rVV10 gives fcc Ar (remark: doubtful) a hole conductivity effective mass (directional harmonic mean) of 2.309 m_0.
evGW@r2SCAN predicts that C4H4Cl2 (#2) (at a pressure of 3 GPa) has a calculated direct gap Eg,dir of 5.251 eV.
PET-MAD-S 1.6 (machine-learned potential) gives Ta6HfRu (#139) (remark: without LO-TO splitting) an ω_max(Γ) of 173 cm⁻¹.
HSE06 gives Cr2InTaO6 (#146) a magnetic moment per atom of 0.2 Bohr magnetons per atom.
PBEsol gives RbNbI5Cl (P1) a lattice parameter a of 6.761 Å, a unit cell dimension b of 6.912 Å, a c of 6.950 Å, a ρ of 4.664 g cm⁻³ and an average nearest-neighbour interatomic distance of 2.764 Å.
MACE-MPA-0 (machine-learned potential) gives Rh3Co13 (#35) a softest optical mode frequency at q = 0 (negative if unstable) of 84.48 cm⁻¹.
HSE06 predicts that NbIrCoCu (#216) has a calculated band gap of 0.0 eV.
r²SCAN gives Al4B2As5Sb (#156) (keeping the Ga4B2As5Sb lattice) a bulk modulus K of 82 GPa.
WC predicts that FeTi2S4 (#227) (at a pressure of 4 GPa) has a largest on-site spin moment of 2.255 μ_B.
HSE06+D3 predicts that C11H24Cl6Ga2Te2 (#2) has a volume per atom of 13 A^3/atom.
SCAN predicts that FeTe (#194) has a magnetic moment per atom of 1.3 Bohr magnetons per atom.
SevenNet-l3i5 (machine-learned potential) gives BaVO2H (#123) a highest zone-center phonon frequency of the computed cell of 636.1 cm⁻¹.
BEEF-vdW gives Nb3WCN2 (#44) (remark: doubtful: it includes the strain energy of another functional's geometry) an E_form of -0.6 eV per atom.
HSE06+D3 predicts that Xe (Fm-3m) has a calculated band gap of 7.4 eV. Experimentally, Xe (fcc, Fm-3m) has a band gap of 9.3 eV.
r2SCAN+D3(BJ) gives MoS2 (#166) (keeping the NbS2 lattice) an elastic stiffness constant C13 of 1.99 GPa, an elastic stiffness constant C33 of 35.46 GPa, an elastic stiffness constant C44 of 9.50 GPa and a νH of 0.146.
r2SCAN+rVV10 predicts that BiAs2InSe2Te4 (Pm) (-1.5% biaxial strain in the (001) plane) has a lattice parameter a of 7.230 Å, a unit cell dimension b of 4.032 Å, a c of 20.03 Å, a ρ of 6.567 g cm⁻³, an average nearest-neighbour interatomic distance of 2.769 Å and a shortest center-to-vertex distance in the Bi coordination polyhedron of 2.836 Å.
AM05 gives TiFe3Al2 (#123) a density of states N(E) averaged over approximately EF ± 0.2 eV of 0.999 states/eV per atom, a spin polarisation near the Fermi level of -53.89 % and a largest on-site spin moment of 0.929 μ_B.
BEEF-vdW gives ordered Hf0.75Ti0.25Se2 (#166) a calculated direct gap Eg,dir of 0.208 eV.
WC predicts that Ca3Al2O6 (I4/mmm) has a calculated direct gap Eg,dir of 2.689 eV.
MS2 gives LiSc4Ir2 (#166) (remark: doubtful: it includes the strain energy of another functional's geometry) an E_form of -0.6 eV per atom.
MEAM (force field) predicts that CSi4 (#44) (+4.5% biaxial strain parallel to (001)) has a strain energy Es of 37.92 meV per atom and a half-trace of the in-plane stress tensor (compression negative) of 8.140 GPa.
HSE06 gives RbSbF4 (C2) (remark: doubtful: it includes the strain energy of another functional's geometry) an E_form of -2.6 eV per atom.
HSE06+D3(BJ) gives C12H16Cl4N2O6Pt (#2) (at a pressure of 4 GPa) an average electron effective mass of 1.64 m_0.
HSE06 predicts that Ta3TiO8 (I-42m) (remark: doubtful) has a calculated band gap of 0.9 eV.